Task: estimate the rev-vdW-DF2 result for surface decomposition of CH$_2$N* to HCN* + H* on the Al termination of θ-CuAl$_2$(001) (remark: this method missed its lab check; the surface itself rearranges).
Answer: energy barrier for the surface reaction from the adsorbed initial state 1.29 eV